Simulation summary

According to optB88-vdW//rev-vdW-DF2, the reaction BH3* + Cl* → BH2* + HCl* on Mo(110) (remark: not checked against measurements) has a ΔEr (each adsorbed species calculated separately) of 2.30 eV. At the optB88-vdW//r2SCAN+rVV10 level, the reaction C4H9S* + H2O → BuSH + OH* at a full inhibitor layer of butanethiol (bound by BuSH → C4H9S* + ½ H2; 5.7 per nm²) on Ru(0001) (clean surface) (surface cell area 1.57 nm²) (remark: r2SCAN+rVV10 missed its lab check on layers' densities and losses) shows a ΔE_rxn (separated reactants → adsorbed products) of 0.89 eV, a reaction energy including product desorption, relative to the separated reactants of 2.19 eV, a ΔE, separated reactants → separated products, annealed surface of 1.52 eV and a desorption energy E_des of the gas-phase product of 1.30 eV. At the r2SCAN+rVV10 level, the reaction [C2H5O]* + MoOCl4 → Cl* + [C2H5O]MoOCl3 at a full inhibitor layer of ethanol (bound by EtOH + OH* → C2H5O* + H2O; 3.4 per nm²) on a-SiO2 with a surface OH coverage of 4.1 per nm² (surface cell area 1.45 nm²) (remark: not checked against measurements; one patch of a glass that a learned potential made; the slab has a lower form) shows a ΔE_rxn (separated reactants → adsorbed products) of -0.45 eV and a reaction energy including product desorption, relative to the separated reactants of 0.06 eV.